DFT results

DFT (PBEsol) predicts that NbZrC (P6̄2m) (constrained to the ZrWC lattice) has a N(E) within ~0.2 eV of EF of 0.807 states/eV per atom.
OFR2 predicts that FeGeN₂ (P6₃/mmc) has an atomic volume of 10.1 Å³/atom.
LDA+SOC gives TlLiMg₂Se₄ (Cm) a computed VBM–CBM gap of 0.37 eV.
DFT (r2SCAN) gives MgZnI2 (P63/mmc) a hole effective mass mh* harmonically averaged over directions of 1.149 mₑ.
DFT (r2SCAN) gives Zn₃Hg₂MgS₆ (P3m1) (under 2 GPa pressure) a lowest optical phonon frequency at Γ (imaginary shown as negative) of 18.35 cm⁻¹.
MACE-MPA-0 (machine-learned potential) gives Y₃ZnC (Pm3̄m) a lowest optical phonon frequency at Γ (imaginary shown as negative) of 64.43 cm⁻¹.
DFT (r2SCAN) gives CoV (Pm3̄m) a magnetization M of 0.98 μB per atom.
hybrid DFT (HSE06) predicts that AuSb (I4/mmm) has a N(E) within ~0.2 eV of EF of 0.375 states/eV per atom and a mean magnitude of the group velocity on the Fermi surface of 11.24 10⁵ m/s.
BLYP+D3 predicts that cubic SnCa₂ (Fm3̄m) has an atomic volume of 34.5 Å³/atom.
DFT (r2SCAN) predicts that RuCaSr₃N₄ (P1) has an average distance from Sr to its 4 nearest neighbors of 2.649 angstrom.
DFT (r2SCAN) predicts that Sr₆AsN (C2/m) has a shortest N–neighbor distance in the first coordination shell of 2.660 angstrom and a d_max from N to its first coordination shell of 2.672 angstrom.
AM05 predicts that Ni6In2N (Fm-3m) has an atomic volume of 11.7 Å³/atom.